tetragonal (P42/nmc) HfO2 with Sr on 6.25% of the cation sites and compensating vacancies on 3.12% of the O sites (clamped to the polar phase's (111) plane at -2% biaxial strain, in its own lowest orientation, one quasi-random Hf30Sr2O62 cell) was studied in PBEsol (remark: the same calculation in r2SCAN+rVV10 missed its lab check; the tetragonal cell is distorted, and is tetragonal only on average), where its mean static permittivity (at fixed strain) equals 28.9, its static permittivity normal to the film (at fixed strain, with its fourfold axis at about 55° to the film's normal) equals 29.1, its lowest principal static permittivity (at fixed strain) equals 25.7, its middle principal static permittivity (at fixed strain) equals 29.6 and its highest principal static permittivity (at fixed strain) equals 31.3. the reaction Ti(N(CH3)2)(NH3)* → Ti(N(CH3)2)(NH2)* + H* on N/Ti-terminated TiN(100) was studied in optB88-vdW//rev-vdW-DF2 (remark: this method puts whole depositions too far uphill), where its reaction energy (each species adsorbed separately) equals -0.90 eV. Within DLPNO-CCSD(T)/CBS//B3LYP-D4 plus ωB97M-V/SMD solvation, low-k OSG Si-C scission by F⁻(aq) with NH4⁺(aq) (cluster model Si(OH)3-CH3) (3 additional explicit water molecules, 1 M preassociated etchant, associative pathway) (remark: this method missed its lab check; the change with temperature is unreliable) is found to have a log10 of the Eyring rate per bond in s⁻¹ (80 °C, 1 mol/L of preassociated etchant) of -13.5. The reaction Ga(CH3)3(g) → Ga(CH3)2* + CH3* (dissociative adsorption; Ga(CH3)2 goes to the N atom and CH3 to the Al atom) at two bonded surface atoms (bare Al and bare N) on clean GaN(10-10) surface (1.32 nm² surface cell) was studied in ωB97M-V//r²SCAN+rVV10 (remark: not checked against measurements), where its reaction energy (from the separated reactants to the product) equals -2.58 eV. gaseous Ge(NHMe)4 (name: tetrakis(methylamino)germane) was studied in B2GP-PLYP-D3(BJ)//ωB97X-D3(BJ) (remark: not checked against measurements), where its vertical ionization energy equals 8.12 eV and its adiabatic ionization energy equals 7.69 eV. Within LAK on r²SCAN geometries, an O atom (bonded to 1 In and 2 Ga; 3.72 Å from the defect) at interstitial H (charge +1; as a hydroxyl; nearest metals Ga at 2.3 Å, Ga at 2.5 Å, In at 2.7 Å, In at 3.1 Å and In at 3.3 Å) in amorphous indium gallium oxide with an atomic In:Ga ratio of 2:1 (remark: such values missed their lab check; a learned potential made the glass; includes a lasting rearrangement of the glass) is found to have a quadrupole coupling C_Q of ¹⁷O of 5.56 MHz. Within ωB97M(2)//PBE0-D3(BJ), the gas-phase reaction Ti(NHEt)(NMe2)3 → Ti(NH2)(NMe2)3 + C2H4 (remark: not checked against measurements) is found to have an activation enthalpy at 298 K (one step) of 271.2 kJ/mol. The O recoil in alumina (corundum-type, 4-fold Al coordination, 190-atom cell, T = 0 K, single 39.1 eV recoil event along [-0.23 1 -0.77 0.51], 55° from the vector to a bonded neighbor, aimed to pass 0.7 Å from the O atom 2.6 Å ahead) was studied in r²SCAN molecular dynamics, where its number of vacant Al sites left equals 0.00, its number of vacant O sites left equals 1, its number of atoms left out of place (interstitial, shifted or on another element's site) equals 2, its number of atoms that took a like atom's site equals 0.00 and its final distance of the struck atom from its site equals 4.6 Å.